Calculated properties

amorphous InGaZnO4 with 6.9 OH per nm², band of the Ga-O stretch of OH bonded to two Ga (mixed with the In-O stretch of OH bonded to Ga and In; the lower in wavenumber of 2 such; one mode per cell) at the reacting site after the step O-GaMe2* + H2O → O-GaMe(OH)* + CH4 (earlier: GaMe3 binds at O-H and loses Me as CH4), 1.2 nm² cell by r2SCAN+rVV10 (remark: one small patch, and a learned potential made the glass; the product may have lower forms; less sure, as it couples to atoms that were held) -> share of the named motion in the band 79 %